Relaxed structures from a DFT study of the etch step (*Ge)(*GeF)GeF2 + Cl(g) → (*Ge)GeClF2 + *GeF• (Cl• breaking the Ge-Ge chain bond; once the site has reacted with 1 F2) on Ge(110), with one F on each top Ge atom

They can include metastable forms and reference structures, such as a clean host or a free molecule. Learned potentials proposed many of the starting structures, and made any amorphous part.

A slab (ClF14Ge60H12, net moment 1 μB), relaxed in r2SCAN+rVV10 with the first 24 atoms held:
87
Lattice="11.9997 0 0 0 11.3135 0 0 0 25" pbc="T T F"
H 2 0.518 6
H 6 0.518 6
H 10 0.518 6
H 0 3.724 6
H 4 3.724 6
H 8 3.724 6
H 2 6.175 6
H 6 6.175 6
H 10 6.175 6
H 0 9.381 6
H 4 9.381 6
H 8 9.381 6
Ge 2 1.414 7.253
Ge 6 1.414 7.253
Ge 10 1.414 7.253
Ge 0 2.828 7.253
Ge 4 2.828 7.253
Ge 8 2.828 7.253
Ge 2 7.071 7.253
Ge 6 7.071 7.253
Ge 10 7.071 7.253
Ge 0 8.485 7.253
Ge 4 8.485 7.253
Ge 8 8.485 7.253
Ge 2.006 -0.001 9.237
Ge 9.993 0 9.223
Ge 0.005 4.235 9.23
Ge 4.006 4.24 9.228
Ge 7.995 4.248 9.224
Ge 10.006 5.649 9.225
Ge 2.002 5.653 9.233
Ge 5.998 5.66 9.234
Ge 4 9.898 9.246
Ge 7.996 9.906 9.229
Ge 11.997 9.916 9.215
Ge 5.995 0.005 9.267
Ge 2.01 1.397 11.247
Ge 9.981 1.406 11.213
Ge 3.993 2.827 11.221
Ge 8.002 2.842 11.216
Ge 11.998 2.792 11.203
Ge 1.982 7.099 11.204
Ge 6 7.085 11.218
Ge 10.01 7.076 11.2
Ge 8.009 8.475 11.201
Ge 11.997 8.513 11.198
Ge 6.008 1.43 11.291
Ge 3.996 8.492 11.251
Ge 3.979 4.35 13.115
Ge 7.983 4.245 13.198
Ge 11.978 4.226 13.16
Ge 10 5.637 13.17
Ge 1.937 5.678 13.179
Ge 6.016 5.701 13.224
Ge 8.05 9.809 13.24
Ge 0.008 9.939 13.182
Ge 9.994 11.305 13.203
Ge 3.999 9.828 13.318
Ge 6.049 11.219 13.253
Ge 2.043 11.311 13.265
Ge 11.975 8.501 15.131
Ge 9.988 1.425 15.181
Ge 7.95 2.785 15.187
Ge 11.97 2.826 15.152
Ge 3.708 3.179 15.219
Ge 10.053 7.025 15.161
Ge 1.904 7.066 15.193
Ge 1.965 1.442 15.264
Ge 6.008 7.046 15.292
Ge 3.947 8.349 15.328
Ge 8.063 8.374 15.259
Ge 5.991 0.377 15.718
F 5.374 2.772 15.697
F 6.053 9.924 15.946
F 4.28 0.466 16.061
F 3.423 4.419 16.38
F 8.117 3.928 16.479
F 10.149 5.977 16.536
F 11.978 9.544 16.515
F 10.091 0.398 16.57
F 11.978 3.843 16.553
F 6.013 5.868 16.565
F 1.561 6.176 16.638
F 8.461 9.381 16.619
F 1.766 0.516 16.704
F 3.641 9.224 16.79
Cl 6.978 0.944 17.517

A slab (ClF14Ge60H12, net moment 1 μB), relaxed in r2SCAN+rVV10 with the first 24 atoms held:
87
Lattice="11.9997 0 0 0 11.3135 0 0 0 25" pbc="T T F"
H 2 0.518 6
H 6 0.518 6
H 10 0.518 6
H 0 3.724 6
H 4 3.724 6
H 8 3.724 6
H 2 6.175 6
H 6 6.175 6
H 10 6.175 6
H 0 9.381 6
H 4 9.381 6
H 8 9.381 6
Ge 2 1.414 7.253
Ge 6 1.414 7.253
Ge 10 1.414 7.253
Ge 0 2.828 7.253
Ge 4 2.828 7.253
Ge 8 2.828 7.253
Ge 2 7.071 7.253
Ge 6 7.071 7.253
Ge 10 7.071 7.253
Ge 0 8.485 7.253
Ge 4 8.485 7.253
Ge 8 8.485 7.253
Ge 2.009 0.004 9.239
Ge 9.987 0.002 9.221
Ge 0.004 4.228 9.23
Ge 7.997 4.236 9.233
Ge 2.005 5.638 9.205
Ge 10.007 5.642 9.222
Ge 5.998 5.651 9.232
Ge 4.006 9.907 9.239
Ge 7.991 9.911 9.227
Ge 11.993 9.93 9.211
Ge 5.994 0.02 9.278
Ge 4.01 4.224 9.251
Ge 1.975 7.128 11.119
Ge 9.988 1.387 11.224
Ge 8.008 2.831 11.233
Ge 11.993 2.787 11.206
Ge 5.999 7.078 11.212
Ge 10.017 7.081 11.186
Ge 4 8.492 11.231
Ge 8.011 8.462 11.187
Ge 11.992 8.528 11.191
Ge 2.009 1.397 11.255
Ge 6.006 1.426 11.326
Ge 3.991 2.836 11.285
Ge 11.971 4.243 13.148
Ge 1.902 5.721 13.06
Ge 7.996 4.256 13.202
Ge 3.932 4.416 13.165
Ge 6.019 5.703 13.224
Ge 9.996 5.655 13.158
Ge 8.07 9.777 13.23
Ge 0.034 9.892 13.226
Ge 10.014 11.27 13.213
Ge 4.002 9.818 13.3
Ge 6.071 11.172 13.261
Ge 2.044 11.301 13.267
F 5.373 2.472 15.098
Ge 11.965 2.835 15.135
Ge 1.949 7.009 15.098
Ge 10 1.424 15.162
Ge 8.002 2.829 15.204
Ge 3.7 3.149 15.24
Ge 10.057 7.008 15.176
Ge 0.006 8.439 15.197
Ge 1.94 1.441 15.256
Ge 6.028 7.053 15.287
Ge 3.954 8.331 15.297
Ge 8.082 8.377 15.264
Ge 5.912 0.295 15.693
F 4.219 0.412 16.09
F 6.006 9.873 16.062
F 1.89 5.748 16.303
F 8.213 3.983 16.482
F 10.121 0.427 16.575
F 11.923 3.799 16.574
F 6.032 5.871 16.556
F 10.167 5.964 16.553
F 8.477 9.446 16.579
F 0.017 9.475 16.583
F 1.708 0.523 16.697
F 3.926 3.955 16.731
F 3.561 9.171 16.762
Cl 6.913 1.07 17.406
